[r²SCAN] In₄AlGaF₁₂ in C2/m (remark: doubtful: the cell and its end members may not have kept one structure): E_mix (ref. In₂AlF₆ and In₂GaF₆, both C2/m) = -0.143 meV per atom